Calculated properties

CoSi2 (Fm-3m), free-standing 2.97 nm thick (111) film, 29 atomic layers, both faces Si-terminated and cut 1.53 Å above the next Si layer
functional: r2SCAN
remark: this method missed its lab check on elements' work functions
work function Φ: 5.72 eV

gas-phase reaction PtO2 → PtO + O
functional: r2SCAN-D4//PBE0-D3(BJ)
remark: not checked against measurements
heat of reaction, ΔH, at 298 K: 482.0 kJ/mol

amorphous In-Ga-Zn oxide (In:Ga:Zn = 3:1:1), Zn atom (bonded to 4 O at 1.91 to 2.03 Å) (the lower in coupling of 2 such), defect-free, quenched sample 1
functional: HSE06 on r2SCAN geometries
remark: such values missed their lab check; a learned potential made the glass
⁶⁷Zn quadrupolar coupling constant C_Q: -22.5 MHz

LiRhGa2 (Fm-3m)
functional: r2SCAN + Boltzmann transport
remark: this method missed its lab check
carrier mean free path of the electrons at 295 K, as the ρλ product over the electron-phonon resistivity: 4.96 nm
current-weighted electron MFP at 295 K: 5.25 nm

the gas-phase dissociative electron attachment e⁻ + B(NH2) → B⁻ + NH2
functional: r2SCAN-D4//ωB97X-D3(BJ)
remark: not checked against measurements
thermochemical threshold E_th(0 K): 4.85 eV

cubic AlSb (No. 216), 3-layer microtwin on (111), for the pair of interfaces, repeat distance 54 Å
functional: TASK on r2SCAN geometries
remark: not checked against measurements; a shift away from the gap comes only from the repetition
calculated bandgap narrowing: -0.003 eV
VBM shift relative to the perfect crystal: 0.017 eV
conduction band minimum relative to that of the pristine bulk: 0.021 eV

an O vacancy with 2 N in place of 2 O beside it near the interface of amorphous Al2O3 on amorphous InGaZnO4, 2.4 Å into the amorphous InGaZnO4 from interface 1
functional: TASK
remark: one site in one model; a nearby site is lower; a lower state of another sort isn't counted; the defect moves or rebonds away from this site; includes a wider rearrangement of the stack; the same calculation in HSE06 missed its lab check
(+4/+3) charge transition level above the a-InGaZnO4 VBM: 1.36 eV
(+4/0) charge transition level above the a-InGaZnO4 VBM: 1.16 eV
(+3/0) charge transition level above the a-InGaZnO4 VBM: 1.09 eV

tetragonal W5Si3 (No. 140), Si_i defect, silicon split-interstitial pair centered on an silicon lattice site, approx. ⟨001⟩-oriented
functional: PBEsol + dilute-defect thermodynamics with r2SCAN vibrations
remark: not checked against measurements
lg c_d at thermal equilibrium, 400 °C, stoichiometric material, c_d per lattice site: -35.8
log₁₀ of the thermal-equilibrium defect concentration per lattice site at 400 °C for an 0.2 at.% Si excess: -32.1
log₁₀ of the thermal-equilibrium defect concentration per lattice site at 400 °C for an 0.2 at.% W excess: -37.6

gas-phase dissociation CoCl2(py) → CoCl2 + pyridine, py: pyridine
functional: r2SCAN-D4//ωB97X-D3(BJ)
remark: not checked against measurements
bond dissociation energy D_0: 1.33 eV

thermal ALD of RuSi on Ru/Si-terminated CsCl-type RuSi(110) from [RuCl2(CO)3]2, then SiH3N(CH3)2, doses: 10 Pa for 2 s then 100 Pa for 10 s, with 5 s purges
functional: a mean-field microkinetic model on rev-vdW-DF2 (worse than guessing on published processes)
remark: this model missed its lab check; growth from the precursor alone may be false; the model has no sink for the precursor's carbon, so any that stays limits growth; some by-products' volatility is assumed; saturation is unsure, as dense layers rebuild the surface; unlimited, CVD-like growth from an endless supply of gas, off the film's composition, with solid C favoured; the amount may depend on the film's assumed reach; the outcome rests on a by-product's vapour pressure, which is very unsure
net Ru deposition per ALD cycle at 400 °C: 58 atoms/nm²
net Si deposition per ALD cycle at 400 °C: 87 atoms/nm²

Br-covered Cu(110) at a coverage of 2.8 Br atoms/nm², starting from the clean surface, reaction Br(g) → Br(surface), surface unit cell of 0.72 nm²
functional: r2SCAN+rVV10
remark: this method missed its lab check
average reaction energy from zero to this coverage: -3.55 eV

low-density non-crystalline InGaZnO4 (mass density 5.53 g/cm³), O atom (of a hydroxyl; neighbours Ga at 1.88 Å (which has 4 O), Zn at 2.09 Å (4 O), Zn at 2.12 Å (5 O); H at 0.976 Å; 0.98 Å from the defect) at interstitial H (charge +1; as a hydroxyl; nearest metals Ga at 2.3 Å, Zn at 2.6 Å, Zn at 2.7 Å, Ga at 2.9 Å and In at 3.1 Å)
functional: LAK with a full core hole on r2SCAN geometries
remark: such values missed their lab check; a learned potential made the glass
shift in the O K-edge absorption threshold with respect to the same atom without the defect: 2.39 eV
E_centroid(with defect) − E_centroid(without defect) for the same atom's O K-edge absorption: 0.84 eV

a shorted capacitor of wurtzite Al0.67Sc0.33N (0001) between Pt(111) electrodes, 8 cation planes thick, ordered alloy with zigzag chains of the rarer cation, fcc Pt strained to fit the film, abrupt single-domain model, with Mg in place of all the outermost cations at its top interface, polarized away from the top interface, planes counted from the interface that the polarization points away from
functional: r2SCAN+rVV10
remark: not checked against measurements
layer-resolved out-of-plane cation–anion polar shift (cation layer 7): 0.50 angstrom
layer-resolved out-of-plane cation–anion polar shift (cation layer 8): 0.55 angstrom

gas-phase reaction Mo(CO)5(CNMe) → Mo(CO)5 + CNMe, CNMe: methyl isocyanide
functional: ωB97M(2)//PBE0-D3(BJ)
remark: this method missed its lab check
BDE_298: 186.6 kJ/mol

thermal ALD of Al3Ti on Al-terminated Al3Ti(110) from TiCpCl3, then Al(CH3)3, doses: 10 Pa for 2 s then 100 Pa for 10 s, with 5 s purges
functional: a mean-field microkinetic model on optB88-vdW//rev-vdW-DF2 (worse than guessing on published processes)
remark: this model missed its lab check; the model has no sink for the precursor's carbon, so any that stays limits growth; saturation is unsure, as dense layers rebuild the surface; no growth of Al3Ti, with solid C favoured; that may be false, as this functional puts deposition too far uphill; the co-reactant alone keeps depositing its own metal
net Al deposition per ALD cycle at 400 °C: 0.00 atoms/nm²
net Ti deposition per ALD cycle at 400 °C: 0.00 atoms/nm²

N on O's site in a stack of monoclinic HfO2(010) between TiN(001) electrodes with 7.5 more O per nm², 1.5 Å from the electrode's outer plane at interface 1, at a site bonded to 1 Hf + 1 Ti, 9.4×10¹³ per cm²
functional: HSE06
remark: one site in one model
Bader electrons gained by the electrode from the defect: -0.43
Bader charge on N: -1.47 e